{"compound": "zinc metagermanate ilmenite", "system": "gallium replacing zinc, 1 in 8", "method": "PBE", "substitution energy [eV]": 0.71}
{"compound": "GeSn5N8", "space_group": "F-43m", "system": "antimony replacing tin (4-fold site), 20% Sb", "method": "HSE03", "remark": "doubtful", "net spin moment of the cell [μB]": 0.036, "largest spin moment on one atom [μB]": 0.010}
{"compound": "orthorhombic ruthenium diboride", "system": "neutral boron-on-ruthenium antisite defect, 24-atom cell, Ru-rich", "method": "PET-MAD-S 1.6 (machine-learned potential)", "formation energy [eV]": 5.31}
{"compound": "TiSn2SiO8", "space_group": "P3m1", "method": "PBEsol", "mean electron effective mass [electron masses]": 0.73}
{"compound": "W2Mo2S5Se3", "space_group": "P3m1", "method": "rVV10", "theoretical widest gap near the Fermi level [eV]": 0.213, "theoretical gap between filled and empty levels [eV]": 0.213}
{"compound": "KO3Br", "space_group": "R3m", "system": "sodium replacing potassium, 1 in 7", "method": "r2SCAN+D3(BJ)", "remark": "doubtful: it includes the strain energy of another functional's geometry", "substitution energy [eV]": 0.67}
{"compound": "ScIn3O6", "space_group": "R3", "method": "PBEsol", "bulk modulus [GPa]": 171}
{"compound": "Sr2TiSnO6", "space_group": "I4/m", "method": "CHGNet 0.3.0 (machine-learned potential)", "volume [Å³ per atom]": 13.0}
{"compound": "LaTaO4", "space_group": "I-4m2", "method": "MACE-MPA-0 (machine-learned potential)", "formation energy [eV per atom]": -3.33}
{"compound": "wurtzite CdTe", "space_group": "P63mc", "system": "(10-10) surface, 4.0 Å film", "measured": "CdTe (cubic, F-43m): electron affinity 4.28 eV", "method": "PBEsol", "electron affinity [eV]": 3.55}
{"compound": "In3AlGa2N6", "space_group": "P31m", "system": "neutral gallium-on-indium antisite defect, 36-atom cell", "method": "HSE06@PBE", "theoretical widest gap near the Fermi level [eV]": 1.845, "theoretical gap between filled and empty levels [eV]": 1.845}
{"compound": "CdHgS2", "system": "(11-20) slab, about 8 Å thick ({110} on the underlying cubic axes), with Te for the outermost S", "method": "LAK", "ionization potential [eV]": 4.99}
{"compound": "SnPtS4", "space_group": "P2/m", "system": "2D slab, 1 layer", "method": "HSE06@PBE", "theoretical smallest direct gap [eV]": 2.572}
{"compound": "Li", "system": "(11-20) film, about 8 Å thick, with Ag for the outermost Li", "method": "LDA", "density of states within about 0.2 eV of the Fermi level [states/eV per atom]": 0.348}
{"compound": "CdO (cadmium(II) oxide)", "space_group": "Fm-3m", "system": "neutral oxygen-site vacancy, 32-atom cell, O-rich", "method": "SevenNet-l3i5 (machine-learned potential)", "formation energy [eV]": 2.87}
{"compound": "BaSrF4", "space_group": "R-3m", "system": "(11-20)-oriented surface, 4.3 Å film", "method": "PBE", "ionization potential [eV]": 6.88}